Simulation summary

LDA gives rhombohedral GaScY₂O₆ (R3̄) (in the Y₂ScAlO₆ lattice) a calculated band gap of 4.54 eV.
revM06 gives tetragonal NdSCl (P4/nmm) a calculated band gap of 3.27 eV.
PBE0@PBE predicts that hexagonal Al₂SeS (P6̄m2) has a calculated band gap of 2.62 eV.
HSE gives monoclinic HgZnTe₂ (P2₁/m) a calculated band gap of 0.92 eV.
HSE12 predicts that scheelite-type GdAsO₄ has a calculated band gap of 6.48 eV.
LDA predicts that monoclinic MnS₆F₂ (C2/m) has a calculated band gap of 0.88 eV.
HSE06+D3(BJ) gives orthorhombic C₅H₅NO₃ (Pnma) (under 2 GPa) a calculated band gap of 4.88 eV.
LDA predicts that Ta6FeAl2 (P-62m) has a calculated band gap of 0.00 eV.
GGA-PBEsol gives Ta2Nb2C5 (Cm) (+1.2% biaxial strain in the (001) plane) a calculated band gap of 0.00 eV.
HSE gives trigonal Sn₂Ag₂Ca₃As₄ (P3̄m1) (ε_biax = -0.5% in the (0001) plane) a calculated band gap of 0.00 eV.
mBEEF predicts that ZnWO4 (P2/c) (at 10 GPa) has a calculated band gap of 3.24 eV.
QSGW gives rhombohedral PbTiSr₂O₆ (R3̄) a calculated band gap of 4.46 eV.